Simulation summary

formula	case	theory	remark	result
Al$_3$Sc(111) slab with one C atom substituted at the Al site 2.5 Å below its Al/Sc-terminated surface	relaxed C position: off-site	rev-vdW-DF2	this method missed its lab check on pure metals	substitution energy (C taken from gaseous CH4 minus 2 H2, Al returned to solid Al) 3.03 eV; segregation energy (from the like site 4.9 Å deep, negative if this site is favored) -0.19 eV
W (110), bare	reaction Mo(C6H6)2 → C12H11Mo* + H* (by C-H scission), at a gas pressure of 10 Pa, in a 1.13 nm² simulation cell	transition-state theory on rev-vdW-DF2//r²SCAN+rVV10	this method missed its lab check on sticking probabilities; crowded by its periodic images	log10 of the reverse rate constant in s⁻¹ (250 °C) 2.3
gas-phase dissociative ionization e⁻ + AlMe(OEt) → Al(OEt)⁺ + CH3 + 2 e⁻	-	CCSD(T)//ωB97X-D3(BJ)	not checked against measurements	thermochemical threshold energy at 0 K 9.99 eV
bare Pt(111)	reaction BuPO3H2 → C4H10O3P* + H* (by C-H scission; BuPO3H2 = butylphosphonic acid), 1.07 nm² cell, gas at 10 Pa	transition-state theory on r²SCAN+rVV10	this method missed its lab check on sticking probabilities; its electronic state is in doubt; with estimated vibrations	log10 of the prefactor of the reaction from the adsorbed state in s⁻¹ (250 °C) 12.4; log10 of the rate constant of the reaction from the adsorbed state in s⁻¹ (250 °C) 4.8
As dangling bond (backed by two Ga) with added H near the interface of Al2O3 on As-terminated GaAs(001)	0.7 Å deep in GaAs, interface 1, top As-terminated GaAs(001)/Al$_2$O$_3$ interface	HISS	one site in one model; a lower structure may be missing; not checked against measurements	passivation reaction energy (negative if exothermic) exchanging atoms with H2 molecules (Fermi level at mid-gap of GaAs) -0.25 eV
bare (100) face of TiN	RuO4 adsorbed on a full inhibitor layer of pivalic acid (bound by tBuCOOH → C5H9O2* + ½ H2; 3.9 per nm²), less one molecule per cell,, 1.78 nm² supercell	optB88-vdW//r²SCAN+rVV10	not checked against measurements; its electronic state is in doubt	molecular adsorption energy (negative if bound) -3.98 eV
NiAs-type nickel bismuthide	geometry optimized at the r²SCAN level	HSE06 + Boltzmann transport with a constant relaxation time	the same calculation in r2SCAN missed its lab check on Hall coefficients for a constant mean free path	ordinary weak-field Hall coefficient at 295 K (negative if electron-like) (field along a) -0.515 ×10⁻¹⁰ m³/C; ordinary weak-field Hall coefficient at 295 K (negative if electron-like) (field along c) -1.12 ×10⁻¹⁰ m³/C; ordinary weak-field Hall coefficient at 295 K (negative if electron-like) (averaged over directions) -0.718 ×10⁻¹⁰ m³/C
third transition state in the aqueous cleavage of the Si-Si bond of Si(SiH3)F2-SiH3 (a cluster model of silicon) by OH⁻	3 further explicit waters, etchant at 1 mol/L, associative path; at this point: 2 H transfers	ωB97M-V/SMD//B3LYP-D4	-	intrinsic atomic orbital charge on the central Si 1.63 e; intrinsic atomic orbital charge on the leaving Si -0.02 e
loss of OH from AcOH to give CH$_3$CO in the gas phase	parent molecule: acetic acid	CCSD(T)//ωB97X-D3(BJ)	not checked against measurements	bond dissociation energy at 0 K 4.63 eV
fragmentation of an isolated Ni(CO)(PF$_3$) molecule into Ni(PF$_3$)⁻ and CO upon electron attachment	-	B2GP-PLYP-D3(BJ)//ωB97X-D3(BJ)	not checked against measurements	thermochemical threshold energy at 0 K 1.07 eV
H-covered Si(001)-2×1 with rebonded SB steps	reaction SiCl2(g) + H* → SiHCl2* (insertion in a surface bond) at a surface Si atom that is rebonded to a step, 4.73 nm² surface cell	transition-state theory on r²SCAN+rVV10	not checked against measurements	log10 of the rate constant of crossing the barrier in s⁻¹ (from the adsorbed state, 800 °C) 9.3; log10 of the rate constant of crossing the barrier in s⁻¹ (from the adsorbed state, 1000 °C) 9.7
melt-quenched amorphous InGaZnO$_4$ (quench rate 3 K/ps)	H atom (of a hydroxyl; nearest O at 1.004 and 1.68 Å; its O has Zn at 2.01 Å (which has 4 O), Zn at 2.03 Å (4 O), In at 2.19 Å (6 O)) at interstitial H (charge +1; as a hydroxyl; nearest metals Zn at 2.4 Å, Zn at 2.4 Å, In at 2.6 Å, Zn at 2.7 Å and In at 2.9 Å)	r2SCAN	such values missed their lab check, which had only other elements; a learned potential made the glass	quadrupole coupling C_Q of ²H 0.184 MHz; field-gradient asymmetry η 0.02
cubic zinc telluride	Mg$_{\mathrm{i}}$, μ$_i$ = μ$_i$(pure element) for every species	rev-vdW-DF2 with HSE06 band edges	a lower state may be missing; not checked against measurements	formation energy with Fermi level in mid gap 1.19 eV; most stable charge with Fermi level in mid gap 2 e
non-crystalline Si$_3$N$_4$ with 4.3 surface NH$_2$ and 4.3 surface NH per square nanometer	reaction N-H* + Ru(tmm)(CO)3 → N-Ru(CO)3(tmm·H)* (Ru(tmm)(CO)3 = tricarbonyl(trimethylenemethane)ruthenium) at a full inhibitor layer of benzotriazole (bound by benzotriazole + NH2* → C6H4N3* + NH3; 3.4 per nm²), 1.16 nm² supercell	ωB97M-V//r²SCAN+rVV10	not checked against measurements; a higher saddle may lie on the way; from a constrained structure, not a true saddle; its edge-sharing tetrahedra may be unusually reactive; one patch of a glass that a learned potential made; the slab has a lower form; the true top may be higher	transition-state energy (relative to the separated reactants) 2.36 eV; activation barrier (from the adsorbed state) 3.04 eV; shift of the transition-state energy by the inhibitor (inhibited less uninhibited surface, each at its best site) 1.81 eV
product complex of the gas-phase protolysis Mo(CH2CHCH2)Cp(CO)2 + N2H4 → Mo(CH2CHCH2)(NH2NH)(CO)2 + CpH	spin singlet	r²SCAN-D4//ωB97X-D3(BJ)	not checked against measurements	enthalpy at 298 K relative to the separated reactants 75.8 kJ/mol
one Hf atom on free-standing monolayer graphene with three missing atoms forming a trivacancy	at the site where it adsorbs	r²SCAN+rVV10	-	Bader charge of Hf 2.15 e; Hirshfeld moment of Hf 0.00 μB; net spin moment 0 μB; shortest Hf-C distance 2.08 Å